CsRb2NbSe3Te (Cm) (+1% axial strain in the [010] direction) was studied in HISS, where its theoretical direct gap E_g,dir equals 2.930 eV, its strain-induced change in total energy equals 0.171 meV per atom and its applied uniaxial stress (σ > 0 for tension) equals 0.137 GPa.
ordered In0.6Ga0.4P0.8Sb0.2 (Cm) was studied in r2SCAN, where its theoretical energy band gap equals 0.83 eV.
InSbS3 (Cmc21) (on the lattice of InAsS3) was studied in rVV10 (remark: without LO-TO splitting), where its highest optical phonon frequency at Γ equals 319 cm-1.
Within r2SCAN, ordered ZnS0.5Se0.5 (P3m1) (+1% (0001) biaxial strain) is found to have an out-of-plane strain normal to (0001) of -0.538 %.
SrAgBi (P63mc) was studied in GAM (remark: doubtful: it relaxed to a cell whose proportions differ from the given one's by over 8%; without LO-TO splitting), where its highest optical phonon frequency at Γ equals 122 cm-1.
Within OFR2, TaSi4C5 (P3m1) is found to have a density of states N(E) averaged over approximately E_F ± 0.2 eV of 0.269 states/eV per atom.
Within PBEsol, Ba2OsH6 (Fm-3m) is found to have a static k value of 11.4.
Within PET-OMat-S (machine-learned potential), Mo2Ru3Ir2Rh (Amm2) (remark: without LO-TO splitting) is found to have a highest optical phonon frequency at Γ of 234 cm-1.